[r²SCAN] Al substituting for Co at the B20 CoSi(001)/N-terminated TiN(111) coincidence interface, one solute atom per 1.15 nm², with TiN strained 1.5% and -2.4% to fit a 6:15 surface-cell match at 0° rotation (remark: not checked against measurements; an idealized interface, with no sites tried inside the TiN; r2SCAN probably overstates its magnetism; may not be fully relaxed; the host has moments that may be an artifact; the interface was relaxed in a higher electronic state): bulk-to-free-surface segregation energy of a substitutional solute, bulk CoSi to CoSi fracture surface (negative ⇒ segregation favoured) = -1.32 eV